Calculated properties

bare Rh(111), surface Rh atom (bonded to 9 Rh, and to F of the adsorbate; level with the adsorbate-free surface's top heavy atom; one of 6 alike) beside reacted XeF2 (split into Xe (on Rh) and 2 × F (on Rh)), coverage 1.01 per nm² by RPBE ΔSCF on r²SCAN+rVV10 geometries (remark: its lab check passed, but had no case like this; other products may be lower) -> Rh 3d5/2 XPS peak position on a Fermi-referenced binding-energy scale calibrated with one measured line 306.82 eV, E_B(Rh 3d5/2) − E_B(substrate Rh 3d5/2) -0.40 eV